Calculated properties

| Formula | Symmetry | Theory | Wavelength at the reflectance minimum [nm] | Reflectance at the dip [%] |
|---|---|---|---|---|
| Nb2Ni2Pt | P4/mbm | r²SCAN | 620 | 50 |
| Y2Zn2Ge3 | Cmcm | r²SCAN | 630 | 50 |
| Ni1 Rh1 Sn1 Ti1 | F4̄3m | r²SCAN | 730 | 43 |
| YScPd2 | P4/mmm | r²SCAN | 400 | 21 |
| Au4 Ba2 Ge5 | Fmmm | r²SCAN | 450 | 49 |
| Ti2AlC MAX phase | P63/mmc | r²SCAN | 630 | 43 |
| Ir | P6₃/mmc | r²SCAN | 480 | 71 |
| B2 Hf1 Rh5 Sc2 | P4/mbm | r²SCAN | 500 | 41 |
| Zn3Ga | I4/mmm | r²SCAN | 550 | 78 |
| Cu1 Li6 Pt2 | R3̄m | r²SCAN | 610 | 44 |
| Ag1 Al3 Ga4 Sr2 | P4̄m2 | r²SCAN | 620 | 50 |
| Mo₂GaC MAX phase | - | r²SCAN | 530 | 40 |
| Co2 Zn11 | I4̄3m | r²SCAN | 540 | 59 |
| ordered MgTa₀.₂₅Nb₀.₇₅N₂ | R3̄m | r²SCAN | 610 | 9 |
| Cu1 Pd3 Sb4 Sr2 | P4̄m2 | r²SCAN | 500 | 24 |
| Ba1 Cu1 Sr1 Zn1 | R3m | r2SCAN+rVV10 | 720 | 68 |
| Hf1 Mn1 Ru2 | Fm3̄m | r²SCAN | 480 | 49 |
| Ru3 Ta1 | Pm3̄m | r²SCAN | 530 | 49 |
| Ca4 N1 Pd2 | I4/mmm | r²SCAN | 500 | 40 |
| Ge4 Ir2 La3 | C2/m | r²SCAN | 600 | 41 |
| Sc6NiSb2 | P-62m | r²SCAN | 600 | 39 |
| Cs1 Pd1 S1 | C2/m | r2SCAN+rVV10 | 480 | 13 |
| TaRu | Pmma | r²SCAN | 540 | 53 |
| S2 Sc6 Se1 Te3 | C2/m | r²SCAN | 440 | 24 |